Simulation summary

HgTe (space group P3221), Al substituting for Hg, 1 in 12 / MACE-MPA-0 (machine-learned potential) / substitutional energy: -0.6 eV
Y₂NiGe₆ (space group #38), (010) slab, slab thickness = 5.9 Å / DFT-r2SCAN / density of states N(E) averaged over approximately E_F ± 0.2 eV: 0.505 states/eV per atom
In₂GaN₃ (space group #9) / DFT (LDA) / computed width of the largest electronic gap close to E_F: 0.394 eV / computed HOMO-LUMO gap: 0.394 eV
IrPt3 (space group Pm-3m), (111) surface, 13.5 Å film / DFT-r2SCAN / γ_surf: 1.9 J m⁻²
ScSb₅Se₆Te₃ (space group #8), atomically thin sheet, 1-layer / HISS / computed smallest direct gap: 1.553 eV
AlBN₂ (space group #156), silicon atom occupying a boron lattice site (Si_B), substituted fraction x = 1/9 / HSE06@PBE / computed width of the largest electronic gap close to E_F: 3.003 eV / computed HOMO-LUMO gap: 1.515 eV / total spin moment per cell: 1 μB / maximum site-projected spin moment: 0.121 μB
Al2Si2O7 (space group P21/c), (010) surface, 4.7 Å film / SevenNet-l3i5 (machine-learned potential) / γ_surf: 0.8 J m⁻²
Y6Si2SbTe3 (space group P-1), Ge substituting for Si, 1 in 6 / DFT-HSE06 (remark: doubtful: it includes the strain energy of another functional's geometry) / substitutional energy: -0.4 eV
Ga₃S₄ (space group #141), cadmium atom occupying a gallium lattice site (Cd_Ga) (4-fold site), substituted fraction x = 1/12 / OFR2 / density of states N(E) averaged over approximately E_F ± 0.4 eV: 0.235 states/eV per atom
Sn₂BO₃Cl (space group #150) / DFT-HSE06 / V/N: 18 A^3/atom
HgZn₃Se₃Te (space group #156), bromine atom occupying a tellurium lattice site (Br_Te), substituted fraction x = 1/4 / DFT (LDA) (remark: doubtful: it includes the strain energy of another functional's geometry) / substitutional energy: -0.6 eV
TiAuAl (space group P63/mmc), (11-20) surface, 8.8 Å film / DFT-r2SCAN / density of states N(E) averaged over approximately E_F ± 0.2 eV: 1.011 states/eV per atom